Simulation summary

C4H7BrClNS2 in Cc, monoclinic, external pressure of 1 GPa
functional: HSE06+D3
atomic volume: 12.4 Å^3/atom

gallium aluminum sulfide GaAlS3 in Cmc21, orthorhombic, (010)-plane biaxial strain: -2.25%
functional: rev-vdW-DF2
atomic volume: 19.0 Å^3/atom